Relaxed structures from a DFT study of O2 adsorbed on Ru(10-15) precovered with 1.8 (Cp) per nm²

They can include metastable forms and reference structures, such as a clean host or a free molecule. Learned potentials proposed many of the starting structures, and made any amorphous part.

A slab (C15H15O2Ru100), relaxed in rev-vdW-DF2 with the first 50 atoms held:
132
Lattice="14.2115 0 0 -6.4626 11.9131 0 0 0 22.5" pbc="T T F"
Ru 7.378 0.919 6
Ru 6.086 3.301 6
Ru 4.793 5.684 6
Ru 3.501 8.067 6
Ru 2.208 10.449 6
Ru 0.273 0.148 6.134
Ru -1.02 2.53 6.134
Ru -2.312 4.913 6.134
Ru -3.605 7.296 6.134
Ru -4.897 9.678 6.134
Ru 4.793 1.058 6.804
Ru 3.501 3.441 6.804
Ru 2.208 5.824 6.804
Ru 0.916 8.206 6.804
Ru -0.377 10.589 6.804
Ru 11.899 0.287 6.937
Ru 10.607 2.67 6.937
Ru 9.314 5.053 6.937
Ru 8.022 7.435 6.937
Ru 6.729 9.818 6.937
Ru 2.208 1.198 7.607
Ru 0.916 3.581 7.607
Ru -0.377 5.963 7.607
Ru -1.669 8.346 7.607
Ru -2.962 10.729 7.607
Ru 9.314 0.427 7.741
Ru 8.022 2.81 7.741
Ru 6.729 5.192 7.741
Ru 5.437 7.575 7.741
Ru 4.144 9.957 7.741
Ru -0.377 1.338 8.411
Ru -1.669 3.72 8.411
Ru -2.962 6.103 8.411
Ru -4.254 8.485 8.411
Ru -5.547 10.868 8.411
Ru 6.729 0.567 8.544
Ru 5.437 2.949 8.544
Ru 4.144 5.332 8.544
Ru 2.852 7.714 8.544
Ru 1.559 10.097 8.544
Ru 11.25 1.477 9.214
Ru 9.957 3.86 9.214
Ru 8.665 6.242 9.214
Ru 7.372 8.625 9.214
Ru 6.08 11.008 9.214
Ru 4.144 0.706 9.348
Ru 2.852 3.089 9.348
Ru 1.559 5.471 9.348
Ru 0.267 7.854 9.348
Ru -1.026 10.237 9.348
Ru 8.663 1.618 10.021
Ru 7.375 4.005 10.014
Ru 6.09 6.387 10.008
Ru 4.794 8.767 10.017
Ru 3.498 11.146 10.014
Ru 1.571 0.857 10.133
Ru 0.277 3.232 10.134
Ru -1.027 5.615 10.114
Ru -2.297 7.999 10.138
Ru -3.591 10.39 10.131
Ru 6.074 1.743 10.752
Ru 4.8 4.133 10.776
Ru 3.497 6.524 10.776
Ru 2.202 8.916 10.771
Ru 0.895 11.292 10.759
Ru 13.162 0.985 10.94
Ru 11.886 3.366 10.931
Ru 9.297 8.12 10.928
Ru 8.018 10.514 10.919
Ru 10.589 5.733 10.951
Ru 2.175 4.268 11.641
Ru 0.859 6.638 11.611
Ru -0.391 9.058 11.648
Ru 10.563 1.091 11.717
Ru 3.506 1.876 11.658
Ru 9.262 3.492 11.72
Ru 7.999 5.885 11.728
Ru 6.709 8.273 11.719
Ru 5.418 10.644 11.712
Ru -1.657 11.442 11.667
Ru 0.844 2.046 12.335
Ru -0.387 4.419 12.314
Ru -1.723 6.792 12.335
Ru -2.987 9.129 12.322
Ru 5.415 5.979 12.449
Ru -4.271 11.544 12.379
Ru 7.927 1.215 12.489
Ru 6.674 3.606 12.475
Ru 4.133 8.404 12.542
Ru 2.77 10.816 12.467
Ru 12.545 2.249 13.133
Ru 9.999 6.971 13.082
Ru 8.699 9.344 13.117
Ru 7.427 11.718 13.115
Ru 4.173 3.842 13.197
Ru 11.293 4.588 13.154
Ru 2.865 6.158 13.228
Ru 1.58 8.524 13.224
Ru 5.419 1.495 13.403
Ru 0.277 10.889 13.398
C -4.233 11.462 14.627
C 4.674 7.862 14.726
H 5.759 7.788 14.808
C 3.953 9.093 14.752
H 4.421 10.073 14.848
H 3.197 0.004 14.863
C 0.975 0.271 14.896
H 9.445 2.787 14.939
C 10.476 3.132 15.003
C -4.51 10.05 14.963
H 0.968 1.334 15.139
O 5.007 1.425 15.065
C 11.632 2.253 15.103
C 3.753 6.77 15.095
C 2.556 8.817 15.121
O -0.045 10.687 15.065
C -1.42 3.105 15.202
C -1.899 4.495 15.227
C 10.878 4.479 15.271
C 2.444 7.376 15.27
H -3.725 9.363 15.281
C 8.314 9.916 15.289
C 7.704 11.244 15.268
H 11.556 1.213 15.42
H -1.275 5.346 15.494
H -0.451 2.82 15.61
H 10.221 5.288 15.591
H 4.091 5.897 15.657
H 1.935 9.526 15.673
H 1.615 6.891 15.786
H 7.862 9.059 15.789
H 6.782 11.489 15.798

A slab (C15H15O2Ru100), relaxed in rev-vdW-DF2 with the first 50 atoms held:
132
Lattice="14.2115 0 0 -6.4626 11.9131 0 0 0 22.5" pbc="T T F"
Ru 7.378 0.919 6
Ru 6.086 3.301 6
Ru 4.793 5.684 6
Ru 3.501 8.067 6
Ru 2.208 10.449 6
Ru 0.273 0.148 6.134
Ru -1.02 2.53 6.134
Ru -2.312 4.913 6.134
Ru -3.605 7.296 6.134
Ru -4.897 9.678 6.134
Ru 4.793 1.058 6.804
Ru 3.501 3.441 6.804
Ru 2.208 5.824 6.804
Ru 0.916 8.206 6.804
Ru -0.377 10.589 6.804
Ru 11.899 0.287 6.937
Ru 10.607 2.67 6.937
Ru 9.314 5.053 6.937
Ru 8.022 7.435 6.937
Ru 6.729 9.818 6.937
Ru 2.208 1.198 7.607
Ru 0.916 3.581 7.607
Ru -0.377 5.963 7.607
Ru -1.669 8.346 7.607
Ru -2.962 10.729 7.607
Ru 9.314 0.427 7.741
Ru 8.022 2.81 7.741
Ru 6.729 5.192 7.741
Ru 5.437 7.575 7.741
Ru 4.144 9.957 7.741
Ru -0.377 1.338 8.411
Ru -1.669 3.72 8.411
Ru -2.962 6.103 8.411
Ru -4.254 8.485 8.411
Ru -5.547 10.868 8.411
Ru 6.729 0.567 8.544
Ru 5.437 2.949 8.544
Ru 4.144 5.332 8.544
Ru 2.852 7.714 8.544
Ru 1.559 10.097 8.544
Ru 11.25 1.477 9.214
Ru 9.957 3.86 9.214
Ru 8.665 6.242 9.214
Ru 7.372 8.625 9.214
Ru 6.08 11.008 9.214
Ru 4.144 0.706 9.348
Ru 2.852 3.089 9.348
Ru 1.559 5.471 9.348
Ru 0.267 7.854 9.348
Ru -1.026 10.237 9.348
Ru 8.667 1.617 10.027
Ru 7.374 4.001 10.008
Ru 6.088 6.387 10.006
Ru 4.791 8.766 10.017
Ru 3.5 11.149 10.02
Ru 1.575 0.852 10.127
Ru 0.277 3.234 10.134
Ru -1.025 5.608 10.115
Ru -2.304 8.003 10.14
Ru -3.591 10.383 10.146
Ru 6.074 1.743 10.752
Ru 4.799 4.134 10.776
Ru 3.5 6.524 10.776
Ru 2.2 8.913 10.774
Ru 0.895 11.292 10.759
Ru 13.163 0.979 10.923
Ru 10.593 5.744 10.935
Ru 9.299 8.12 10.935
Ru 7.998 10.513 10.908
Ru 11.871 3.369 10.95
Ru 2.177 4.262 11.638
Ru 0.861 6.631 11.612
Ru -0.397 9.055 11.645
Ru 10.563 1.103 11.745
Ru 3.51 1.875 11.651
Ru 9.267 3.483 11.72
Ru 7.985 5.885 11.712
Ru 6.714 8.267 11.721
Ru 5.416 10.638 11.73
Ru -1.664 11.445 11.662
Ru 0.857 2.049 12.319
Ru -0.412 4.382 12.332
Ru -1.679 6.788 12.315
Ru -2.991 9.146 12.329
Ru 5.416 5.979 12.448
Ru -4.301 11.553 12.427
Ru 7.929 1.217 12.49
Ru 6.673 3.607 12.475
Ru 4.127 8.407 12.548
Ru 2.762 10.812 12.473
Ru 12.582 2.19 13.075
Ru 10.032 6.939 13.132
Ru 8.648 9.321 13.103
Ru 7.339 11.713 13.096
Ru 4.177 3.845 13.197
Ru 11.299 4.586 13.155
Ru 2.861 6.156 13.226
Ru 1.572 8.523 13.223
Ru 5.417 1.492 13.403
Ru 0.261 10.886 13.394
C 1.867 0.344 14.692
C 4.657 7.858 14.737
C -3.922 11.005 14.701
H 2.379 1.301 14.791
H 5.742 7.776 14.822
C 3.944 9.094 14.756
H -2.842 10.904 14.826
H 4.416 10.073 14.853
C 0.451 0.125 15.024
H 8.75 4.235 15.039
C -4.896 9.951 15.03
O 4.981 1.448 15.06
C 9.641 4.86 15.074
C 3.728 6.772 15.1
C 2.544 8.827 15.12
O -0.112 10.669 15.052
C -2.372 5.526 15.186
C 9.626 6.309 15.157
C -3.206 6.737 15.168
C 8.022 10.604 15.171
C 10.974 4.382 15.279
C 2.421 7.387 15.268
H -1.312 5.53 15.435
H 8.761 6.875 15.504
H -2.833 7.703 15.508
H -0.136 0.863 15.577
H 11.241 3.378 15.61
H -4.617 9.078 15.623
H 4.056 5.897 15.665
H 1.927 9.54 15.67
H 7.166 10.147 15.667
H 1.588 6.907 15.78

A slab (C15H15O2Ru100), relaxed in rev-vdW-DF2 with the first 50 atoms held:
132
Lattice="14.2115 0 0 -6.4626 11.9131 0 0 0 22.5" pbc="T T F"
Ru 7.378 0.919 6
Ru 6.086 3.301 6
Ru 4.793 5.684 6
Ru 3.501 8.067 6
Ru 2.208 10.449 6
Ru 0.273 0.148 6.134
Ru -1.02 2.53 6.134
Ru -2.312 4.913 6.134
Ru -3.605 7.296 6.134
Ru -4.897 9.678 6.134
Ru 4.793 1.058 6.804
Ru 3.501 3.441 6.804
Ru 2.208 5.824 6.804
Ru 0.916 8.206 6.804
Ru -0.377 10.589 6.804
Ru 11.899 0.287 6.937
Ru 10.607 2.67 6.937
Ru 9.314 5.053 6.937
Ru 8.022 7.435 6.937
Ru 6.729 9.818 6.937
Ru 2.208 1.198 7.607
Ru 0.916 3.581 7.607
Ru -0.377 5.963 7.607
Ru -1.669 8.346 7.607
Ru -2.962 10.729 7.607
Ru 9.314 0.427 7.741
Ru 8.022 2.81 7.741
Ru 6.729 5.192 7.741
Ru 5.437 7.575 7.741
Ru 4.144 9.957 7.741
Ru -0.377 1.338 8.411
Ru -1.669 3.72 8.411
Ru -2.962 6.103 8.411
Ru -4.254 8.485 8.411
Ru -5.547 10.868 8.411
Ru 6.729 0.567 8.544
Ru 5.437 2.949 8.544
Ru 4.144 5.332 8.544
Ru 2.852 7.714 8.544
Ru 1.559 10.097 8.544
Ru 11.25 1.477 9.214
Ru 9.957 3.86 9.214
Ru 8.665 6.242 9.214
Ru 7.372 8.625 9.214
Ru 6.08 11.008 9.214
Ru 4.144 0.706 9.348
Ru 2.852 3.089 9.348
Ru 1.559 5.471 9.348
Ru 0.267 7.854 9.348
Ru -1.026 10.237 9.348
Ru 8.673 1.619 10.015
Ru 7.377 4.001 10.006
Ru 6.085 6.385 10.015
Ru 4.787 8.766 10.016
Ru 3.497 11.151 10.008
Ru 1.57 0.844 10.121
Ru 0.275 3.234 10.127
Ru -1.017 5.606 10.115
Ru -2.308 7.996 10.132
Ru -3.602 10.372 10.126
Ru 6.085 1.74 10.803
Ru 4.779 4.142 10.807
Ru 3.506 6.519 10.764
Ru 2.193 8.896 10.826
Ru 0.904 11.299 10.8
Ru 13.168 0.978 10.921
Ru 11.885 3.375 10.945
Ru 10.597 5.745 10.929
Ru 9.3 8.122 10.929
Ru 7.999 10.513 10.905
Ru 3.476 1.889 11.585
Ru 2.184 4.266 11.65
Ru 0.871 6.659 11.643
Ru -0.409 9.028 11.596
Ru 10.577 1.113 11.739
Ru 9.281 3.491 11.717
Ru 7.986 5.879 11.717
Ru 6.719 8.272 11.713
Ru 5.403 10.643 11.73
Ru -1.697 11.446 11.67
Ru 0.867 2.044 12.308
Ru -0.406 4.381 12.334
Ru -1.676 6.796 12.309
Ru -2.986 9.143 12.316
Ru 6.737 3.655 12.444
Ru 2.85 10.82 12.447
Ru -4.299 11.551 12.418
Ru 7.983 1.239 12.496
Ru 5.43 5.977 12.481
Ru 4.127 8.394 12.53
Ru 12.588 2.191 13.073
Ru 10.033 6.934 13.125
Ru 8.64 9.317 13.095
Ru 7.35 11.72 13.101
Ru 11.305 4.587 13.153
Ru 2.846 6.142 13.225
Ru 5.527 1.38 13.293
Ru 4.147 3.828 13.282
Ru 0.238 11.015 13.272
Ru 1.593 8.528 13.359
O 4.607 2.496 14.544
O 0.442 9.676 14.514
C 1.969 0.306 14.654
H 5.845 7.098 14.713
C 4.794 7.412 14.705
C 4.372 8.782 14.701
C -3.899 10.926 14.678
H 2.535 1.233 14.758
H 5.047 9.633 14.786
H -2.826 10.752 14.776
C 0.541 0.165 14.998
C -4.924 9.931 15.029
H 8.82 4.177 15.055
C 9.694 4.827 15.077
C 9.64 6.278 15.146
C 2.966 8.81 15.115
C -2.338 5.552 15.171
C 3.69 6.57 15.158
C -3.204 6.742 15.153
C 8.034 10.661 15.172
C 11.039 4.387 15.286
H -1.275 5.586 15.402
C 2.552 7.449 15.358
H -0.001 0.944 15.54
H 8.763 6.823 15.501
H -2.854 7.716 15.497
H 11.338 3.394 15.621
H -4.69 9.053 15.634
H 2.506 9.673 15.594
H 3.847 5.637 15.702
H 7.166 10.259 15.692
H 1.659 7.171 15.916

A slab (C15H15O2Ru100), relaxed in rev-vdW-DF2 with the first 50 atoms held:
132
Lattice="14.2115 0 0 -6.4626 11.9131 0 0 0 22.5" pbc="T T F"
Ru 7.378 0.919 6
Ru 6.086 3.301 6
Ru 4.793 5.684 6
Ru 3.501 8.067 6
Ru 2.208 10.449 6
Ru 0.273 0.148 6.134
Ru -1.02 2.53 6.134
Ru -2.312 4.913 6.134
Ru -3.605 7.296 6.134
Ru -4.897 9.678 6.134
Ru 4.793 1.058 6.804
Ru 3.501 3.441 6.804
Ru 2.208 5.824 6.804
Ru 0.916 8.206 6.804
Ru -0.377 10.589 6.804
Ru 11.899 0.287 6.937
Ru 10.607 2.67 6.937
Ru 9.314 5.053 6.937
Ru 8.022 7.435 6.937
Ru 6.729 9.818 6.937
Ru 2.208 1.198 7.607
Ru 0.916 3.581 7.607
Ru -0.377 5.963 7.607
Ru -1.669 8.346 7.607
Ru -2.962 10.729 7.607
Ru 9.314 0.427 7.741
Ru 8.022 2.81 7.741
Ru 6.729 5.192 7.741
Ru 5.437 7.575 7.741
Ru 4.144 9.957 7.741
Ru -0.377 1.338 8.411
Ru -1.669 3.72 8.411
Ru -2.962 6.103 8.411
Ru -4.254 8.485 8.411
Ru -5.547 10.868 8.411
Ru 6.729 0.567 8.544
Ru 5.437 2.949 8.544
Ru 4.144 5.332 8.544
Ru 2.852 7.714 8.544
Ru 1.559 10.097 8.544
Ru 11.25 1.477 9.214
Ru 9.957 3.86 9.214
Ru 8.665 6.242 9.214
Ru 7.372 8.625 9.214
Ru 6.08 11.008 9.214
Ru 4.144 0.706 9.348
Ru 2.852 3.089 9.348
Ru 1.559 5.471 9.348
Ru 0.267 7.854 9.348
Ru -1.026 10.237 9.348
Ru 8.664 1.614 10.02
Ru 7.373 4.007 10.017
Ru 6.087 6.385 10.023
Ru 4.795 8.769 10.006
Ru 3.499 11.149 10.014
Ru 1.571 0.853 10.142
Ru 0.272 3.225 10.131
Ru -1.023 5.619 10.116
Ru -2.299 7.999 10.138
Ru -3.593 10.391 10.129
Ru 6.075 1.743 10.757
Ru 4.794 4.133 10.769
Ru 3.494 6.526 10.776
Ru 2.204 8.921 10.778
Ru 0.895 11.29 10.754
Ru 13.162 0.981 10.937
Ru 11.883 3.363 10.934
Ru 9.299 8.12 10.921
Ru 8.003 10.507 10.909
Ru 10.588 5.732 10.953
Ru 2.15 4.252 11.607
Ru 0.883 6.651 11.643
Ru 10.565 1.098 11.717
Ru 3.502 1.87 11.65
Ru 9.255 3.49 11.724
Ru 8.011 5.885 11.719
Ru 6.707 8.274 11.731
Ru -0.391 9.061 11.651
Ru 5.407 10.636 11.737
Ru -1.659 11.444 11.662
Ru 0.858 2.04 12.327
Ru -0.391 4.424 12.311
Ru -1.722 6.791 12.335
Ru -2.979 9.144 12.314
Ru -4.3 11.546 12.43
Ru 7.928 1.218 12.49
Ru 6.695 3.577 12.466
Ru 5.414 6.03 12.544
Ru 4.082 8.428 12.451
Ru 2.782 10.781 12.477
Ru 12.574 2.245 13.132
Ru 10.006 6.982 13.077
Ru 8.658 9.291 13.097
Ru 7.355 11.689 13.104
Ru 4.123 3.821 13.219
Ru 11.302 4.589 13.157
Ru 2.843 6.19 13.228
Ru 1.616 8.553 13.199
Ru 5.423 1.453 13.392
Ru 0.301 10.869 13.406
C 1.934 0.196 14.699
C 5.264 6.765 14.729
C -3.846 10.862 14.702
H 2.443 1.153 14.821
C 5.89 5.482 14.756
H 5.804 7.708 14.816
H -2.764 10.764 14.802
H 6.965 5.33 14.855
H 9.603 2.65 15.038
C -4.806 9.801 15.035
C -5.947 11.875 15.027
O 5.027 1.295 15.053
C 10.616 3.046 15.074
C 4.887 4.472 15.121
C 3.843 6.601 15.094
O 0.011 10.58 15.066
C 11.811 2.229 15.155
C -1.279 3.137 15.175
C -1.819 4.504 15.194
C 8.107 10.435 15.174
C 10.96 4.42 15.283
C 3.623 5.176 15.267
H -1.227 5.383 15.444
H 11.798 1.188 15.48
H -0.27 2.906 15.519
H -0.061 0.672 15.623
H 10.279 5.201 15.623
H -4.511 8.902 15.58
H 5.133 3.564 15.675
H 3.3 7.366 15.654
H 7.25 9.97 15.661
H 2.76 4.755 15.783

A slab (C15H15O2Ru100), relaxed in rev-vdW-DF2 with the first 50 atoms held:
132
Lattice="14.2115 0 0 -6.4626 11.9131 0 0 0 25" pbc="T T F"
Ru 7.378 0.919 6
Ru 6.086 3.301 6
Ru 4.793 5.684 6
Ru 3.501 8.067 6
Ru 2.208 10.449 6
Ru 0.273 0.148 6.134
Ru -1.02 2.53 6.134
Ru -2.312 4.913 6.134
Ru -3.605 7.296 6.134
Ru -4.897 9.678 6.134
Ru 4.793 1.058 6.803
Ru 3.501 3.441 6.803
Ru 2.208 5.824 6.803
Ru 0.916 8.206 6.803
Ru -0.377 10.589 6.803
Ru 11.899 0.287 6.937
Ru 10.607 2.67 6.937
Ru 9.314 5.053 6.937
Ru 8.022 7.435 6.937
Ru 6.729 9.818 6.937
Ru 2.208 1.198 7.607
Ru 0.916 3.581 7.607
Ru -0.377 5.963 7.607
Ru -1.669 8.346 7.607
Ru -2.962 10.729 7.607
Ru 9.314 0.427 7.741
Ru 8.022 2.81 7.741
Ru 6.729 5.192 7.741
Ru 5.437 7.575 7.741
Ru 4.144 9.957 7.741
Ru -0.377 1.338 8.411
Ru -1.669 3.72 8.411
Ru -2.962 6.103 8.411
Ru -4.254 8.485 8.411
Ru -5.547 10.868 8.411
Ru 6.729 0.567 8.544
Ru 5.437 2.949 8.544
Ru 4.144 5.332 8.544
Ru 2.852 7.714 8.544
Ru 1.559 10.097 8.544
Ru 11.25 1.477 9.214
Ru 9.957 3.86 9.214
Ru 8.665 6.242 9.214
Ru 7.372 8.625 9.214
Ru 6.08 11.008 9.214
Ru 4.144 0.706 9.348
Ru 2.852 3.089 9.348
Ru 1.559 5.471 9.348
Ru 0.267 7.854 9.348
Ru -1.026 10.237 9.348
Ru 8.663 1.618 10.021
Ru 7.375 4.005 10.014
Ru 6.091 6.387 10.008
Ru 4.793 8.767 10.017
Ru 3.498 11.145 10.014
Ru 1.57 0.858 10.133
Ru 0.277 3.232 10.136
Ru -1.028 5.615 10.115
Ru -2.298 7.999 10.137
Ru -3.591 10.391 10.132
Ru 6.073 1.744 10.752
Ru 4.8 4.133 10.776
Ru 3.497 6.524 10.775
Ru 2.202 8.916 10.772
Ru 0.895 11.292 10.759
Ru 13.163 0.987 10.937
Ru 11.886 3.368 10.928
Ru 9.296 8.121 10.93
Ru 8.017 10.51 10.916
Ru 10.589 5.734 10.953
Ru 2.175 4.268 11.641
Ru 0.858 6.638 11.612
Ru -0.392 9.058 11.648
Ru 10.559 1.092 11.718
Ru 3.505 1.876 11.658
Ru 9.263 3.494 11.722
Ru 7.999 5.886 11.728
Ru 6.709 8.274 11.72
Ru 5.42 10.645 11.715
Ru -1.657 11.443 11.666
Ru 0.844 2.045 12.337
Ru -0.387 4.42 12.316
Ru -1.722 6.796 12.335
Ru -2.985 9.133 12.321
Ru 5.415 5.979 12.449
Ru -4.272 11.535 12.379
Ru 7.927 1.214 12.489
Ru 6.674 3.607 12.475
Ru 4.133 8.404 12.543
Ru 2.769 10.816 12.467
Ru 12.527 2.246 13.127
Ru 10 6.977 13.083
Ru 8.693 9.342 13.121
Ru 7.416 11.722 13.105
Ru 4.173 3.842 13.195
Ru 11.291 4.587 13.155
Ru 2.862 6.158 13.226
Ru 1.581 8.526 13.225
Ru 5.418 1.498 13.404
Ru 0.277 10.888 13.398
C -4.199 11.436 14.623
C 4.671 7.847 14.729
H 5.755 7.76 14.809
C 3.963 9.086 14.752
H 4.443 10.061 14.849
C 1.069 0.342 14.851
H 9.383 2.966 14.937
H -3.202 11.825 14.852
H 1.134 1.416 15.031
C 10.435 3.239 14.987
C -4.586 10.054 14.983
O 5.01 1.419 15.067
C 11.53 2.277 15.068
C 3.738 6.765 15.097
C 2.563 8.825 15.12
O -0.047 10.688 15.065
C -1.464 3.039 15.2
C -1.847 4.458 15.232
C 10.935 4.547 15.285
C 2.435 7.386 15.269
H -3.863 9.323 15.35
C 8.227 10.042 15.291
C 7.723 11.412 15.251
H 11.375 1.236 15.356
H -1.162 5.267 15.482
H -0.529 2.681 15.63
H 10.345 5.401 15.618
H 4.066 5.891 15.663
H 1.948 9.541 15.669
H 1.601 6.911 15.785
H 7.694 9.226 15.781
H 6.832 11.744 15.786

A slab (C15H15O2Ru100), relaxed in rev-vdW-DF2 with the first 50 atoms held:
132
Lattice="14.2115 0 0 -6.4626 11.9131 0 0 0 25" pbc="T T F"
Ru 7.378 0.919 6
Ru 6.086 3.301 6
Ru 4.793 5.684 6
Ru 3.501 8.067 6
Ru 2.208 10.449 6
Ru 0.273 0.148 6.134
Ru -1.02 2.53 6.134
Ru -2.312 4.913 6.134
Ru -3.605 7.296 6.134
Ru -4.897 9.678 6.134
Ru 4.793 1.058 6.803
Ru 3.501 3.441 6.803
Ru 2.208 5.824 6.803
Ru 0.916 8.206 6.803
Ru -0.377 10.589 6.803
Ru 11.899 0.287 6.937
Ru 10.607 2.67 6.937
Ru 9.314 5.053 6.937
Ru 8.022 7.435 6.937
Ru 6.729 9.818 6.937
Ru 2.208 1.198 7.607
Ru 0.916 3.581 7.607
Ru -0.377 5.963 7.607
Ru -1.669 8.346 7.607
Ru -2.962 10.729 7.607
Ru 9.314 0.427 7.741
Ru 8.022 2.81 7.741
Ru 6.729 5.192 7.741
Ru 5.437 7.575 7.741
Ru 4.144 9.957 7.741
Ru -0.377 1.338 8.411
Ru -1.669 3.72 8.411
Ru -2.962 6.103 8.411
Ru -4.254 8.485 8.411
Ru -5.547 10.868 8.411
Ru 6.729 0.567 8.544
Ru 5.437 2.949 8.544
Ru 4.144 5.332 8.544
Ru 2.852 7.714 8.544
Ru 1.559 10.097 8.544
Ru 11.25 1.477 9.214
Ru 9.957 3.86 9.214
Ru 8.665 6.242 9.214
Ru 7.372 8.625 9.214
Ru 6.08 11.008 9.214
Ru 4.144 0.706 9.348
Ru 2.852 3.089 9.348
Ru 1.559 5.471 9.348
Ru 0.267 7.854 9.348
Ru -1.026 10.237 9.348
Ru 8.667 1.617 10.027
Ru 7.374 4.001 10.008
Ru 6.088 6.387 10.006
Ru 4.791 8.766 10.017
Ru 3.5 11.149 10.02
Ru 1.576 0.852 10.127
Ru 0.277 3.234 10.133
Ru -1.024 5.608 10.114
Ru -2.304 8.003 10.14
Ru -3.591 10.383 10.145
Ru 6.074 1.743 10.752
Ru 4.799 4.134 10.776
Ru 3.5 6.524 10.776
Ru 2.2 8.913 10.774
Ru 0.895 11.292 10.759
Ru 13.163 0.979 10.923
Ru 10.593 5.744 10.934
Ru 9.299 8.12 10.935
Ru 7.998 10.514 10.908
Ru 11.871 3.369 10.95
Ru 2.177 4.262 11.638
Ru 0.861 6.631 11.612
Ru -0.397 9.055 11.645
Ru 10.563 1.103 11.745
Ru 3.51 1.875 11.651
Ru 9.266 3.483 11.72
Ru 7.985 5.886 11.712
Ru 6.714 8.267 11.721
Ru 5.416 10.638 11.729
Ru -1.664 11.444 11.662
Ru 0.857 2.048 12.319
Ru -0.412 4.382 12.332
Ru -1.68 6.788 12.315
Ru -2.99 9.146 12.329
Ru 5.416 5.979 12.448
Ru -4.301 11.552 12.427
Ru 7.929 1.217 12.49
Ru 6.673 3.607 12.475
Ru 4.127 8.407 12.548
Ru 2.762 10.812 12.473
Ru 12.582 2.19 13.075
Ru 10.033 6.938 13.132
Ru 8.646 9.32 13.102
Ru 7.34 11.714 13.097
Ru 4.176 3.845 13.197
Ru 11.299 4.585 13.155
Ru 2.861 6.156 13.227
Ru 1.572 8.523 13.223
Ru 5.417 1.492 13.402
Ru 0.261 10.886 13.394
C 1.878 0.335 14.691
C 4.657 7.861 14.736
C -3.921 10.991 14.703
H 2.397 1.287 14.793
H 5.742 7.78 14.821
C 3.943 9.096 14.756
H -2.842 10.881 14.826
H 4.413 10.076 14.852
C 0.459 0.126 15.023
H 8.758 4.22 15.037
C -4.903 9.944 15.032
O 4.981 1.45 15.06
C 9.646 4.85 15.071
C 3.729 6.774 15.1
C 2.543 8.828 15.121
O -0.113 10.669 15.052
C -2.37 5.526 15.187
C 9.624 6.299 15.153
C -3.211 6.734 15.168
C 8.02 10.606 15.171
C 10.981 4.378 15.28
C 2.422 7.387 15.268
H -1.31 5.536 15.434
H 8.755 6.861 15.5
H -2.842 7.701 15.511
H -0.122 0.868 15.575
H 11.253 3.377 15.611
H -4.63 9.069 15.625
H 4.059 5.899 15.664
H 1.925 9.54 15.671
H 7.161 10.155 15.667
H 1.589 6.906 15.78
